Simulation summary

crystal; space group; case; functional; remark; result
Ni₂GeSi; P2₁, monoclinic; -; DFT (r2SCAN); doubtful: it includes the strain energy of another functional's geometry; heat of formation -0.21 eV per atom
BaLiF₃; Pm-3m, cubic; under +1.5% shear between [110] and [001]; optB88-vdW; -; lowest zone-center optical phonon frequency (negative if imaginary) 137.7 cm-1
SnTiC2; R-3m; -; SevenNet-l3i5 (machine-learned potential); -; "C44 102.8 GPa; ν_VRH 0.271; polycrystalline longitudinal sound velocity 7.590 km s⁻¹; shear sound speed (polycrystalline) 4.252 km s⁻¹; elastic Debye temperature θD 620.0 K"
Ni₄Co₂FeMn; Pmm2, orthorhombic; [001] axis strained uniaxially by +1.2%; DFT (PBEsol); -; atomic volume 10.7 Å^3/atom
Cr₃Se₄; C2/m, monoclinic; fixed Ni₃Se₄ cell; DFT (PBE); -; "mean density of states in a window of roughly ±0.2 eV centred on EF 0.413 states/eV per atom; spin polarisation of the electronic states near the Fermi level 69.87 %; maximum site-projected spin moment 3.227 μB"
NiAl; R-3m, rhombohedral; under biaxial strain of +4.5% in the (0001) plane, other dimensions fixed; DFT (PBEsol); -; lowest zone-center optical phonon frequency (negative if imaginary) 185.8 cm-1
AlYPAs; Pmm2, orthorhombic; -; DFT (PBEsol); -; heat of formation -0.62 eV per atom
Cu₃MgS₂Se₂; P3m1, trigonal; -; PET-MAD-S 1.6 (machine-learned potential); -; lowest zone-center optical phonon frequency (negative if imaginary) 43.31 cm-1